Calculated properties

r2SCAN+rVV10 gives BiAg2Rb4Sb [Amm2] a V/N of 38 Å^3/atom.

r²SCAN predicts that Ta4ScS8 [P63/mmc] has a V/N of 19 Å^3/atom.

r²SCAN gives RuFeLa [Imma] a V/N of 18 Å^3/atom.

r²SCAN predicts that RhNiSrAs2 [I-4m2] has a V/N of 19 Å^3/atom.